Within r2SCAN and HSE06, monoclinic NaGdMgWO₆ (space group P2₁, no. 4) (remark: signs depend on the cell's orientation) is found to have a piezoelectric stress coefficient e34 of 0.51 C/m2 and a piezoelectric stress coefficient e36 of 0.01 C/m2.
Within DFT (r2SCAN), KBi2CuS4 (space group Cmc21) (remark: signs depend on the cell's orientation) is found to have a piezoelectric stress coefficient e15 of 0.35 C/m2, a piezoelectric stress coefficient e24 of 0.03 C/m2, a piezoelectric stress coefficient e31 of 0.80 C/m2, a piezoelectric stress coefficient e32 of 1.39 C/m2 and a piezoelectric stress coefficient e33 of 2.10 C/m2.
Within r2SCAN and HSE06, monoclinic Gd₁₁Y₅O₂₄ (space group C2, no. 5) (remark: signs depend on the cell's orientation) is found to have a piezoelectric stress coefficient e14 of 0.00 C/m2, a piezoelectric stress coefficient e16 of 0.01 C/m2, a piezoelectric stress coefficient e21 of 0.01 C/m2, a piezoelectric stress coefficient e22 of 0.02 C/m2, a piezoelectric stress coefficient e23 of 0.02 C/m2 and a piezoelectric stress coefficient e25 of 0.00 C/m2.
Within r2SCAN+rVV10 and r2SCAN, triclinic GeTeSe (space group P1, no. 1) (remark: signs depend on the cell's orientation) is found to have a piezoelectric stress coefficient e11 of -0.07 C/m2, a piezoelectric stress coefficient e12 of -0.01 C/m2, a piezoelectric stress coefficient e13 of -0.07 C/m2, a piezoelectric stress coefficient e14 of 0.03 C/m2, a piezoelectric stress coefficient e15 of -0.20 C/m2 and a piezoelectric stress coefficient e16 of 0.10 C/m2.
Ba2MgSi2O7 (space group P-421m) was studied in DFT (r2SCAN) (remark: signs depend on the cell's orientation), where its piezoelectric stress coefficient e14 equals 0.07 C/m2 and its piezoelectric stress coefficient e36 equals -0.14 C/m2.
Within r2SCAN+U and HSE06, monoclinic MgMn₂Si₄O₁₂ (space group C2, no. 5) (remark: signs depend on the cell's orientation) is found to have a piezoelectric stress coefficient e14 of -0.05 C/m2, a piezoelectric stress coefficient e16 of 0.17 C/m2, a piezoelectric stress coefficient e21 of 0.32 C/m2, a piezoelectric stress coefficient e22 of 0.40 C/m2, a piezoelectric stress coefficient e23 of 0.04 C/m2 and a piezoelectric stress coefficient e25 of -0.12 C/m2.
Within DFT (r2SCAN), Y2CuAuO4 (space group P-6m2) (remark: signs depend on the cell's orientation) is found to have a piezoelectric stress coefficient e22 of -0.06 C/m2.
Within r2SCAN+rVV10 and r2SCAN, Zn2In2S5 (space group P63mc) (remark: signs depend on the cell's orientation) is found to have a piezoelectric stress coefficient e15 of 0.09 C/m2, a piezoelectric stress coefficient e31 of 0.19 C/m2 and a piezoelectric stress coefficient e33 of 1.09 C/m2.
Within DFT (r2SCAN), BaZnSnF6 (space group P3) (remark: signs depend on the cell's orientation) is found to have a piezoelectric stress coefficient e11 of 1.15 C/m2, a piezoelectric stress coefficient e14 of 0.35 C/m2, a piezoelectric stress coefficient e15 of -0.31 C/m2, a piezoelectric stress coefficient e22 of 0.42 C/m2, a piezoelectric stress coefficient e31 of -0.34 C/m2 and a piezoelectric stress coefficient e33 of -0.76 C/m2.
Within DFT (r2SCAN), Ag2MgSiSe3S (space group Cm) (remark: signs depend on the cell's orientation) is found to have a piezoelectric stress coefficient e11 of -0.03 C/m2, a piezoelectric stress coefficient e12 of 0.01 C/m2, a piezoelectric stress coefficient e13 of 0.03 C/m2, a piezoelectric stress coefficient e15 of -0.19 C/m2, a piezoelectric stress coefficient e24 of 0.22 C/m2 and a piezoelectric stress coefficient e26 of 0.02 C/m2.
Mg2GaPN4 (space group Pmn21) was studied in DFT (r2SCAN) (remark: signs depend on the cell's orientation), where its piezoelectric stress coefficient e15 equals 0.46 C/m2, its piezoelectric stress coefficient e24 equals 0.33 C/m2, its piezoelectric stress coefficient e31 equals 0.46 C/m2, its piezoelectric stress coefficient e32 equals 0.73 C/m2 and its piezoelectric stress coefficient e33 equals -1.23 C/m2.
monoclinic MnV₅O₁₂ (space group C2, no. 5) was studied in r2SCAN+U and HSE06 (remark: signs depend on the cell's orientation), where its piezoelectric stress coefficient e14 equals 0.01 C/m2, its piezoelectric stress coefficient e16 equals -0.20 C/m2, its piezoelectric stress coefficient e21 equals -0.19 C/m2, its piezoelectric stress coefficient e22 equals -0.34 C/m2, its piezoelectric stress coefficient e23 equals -0.02 C/m2 and its piezoelectric stress coefficient e25 equals 0.09 C/m2.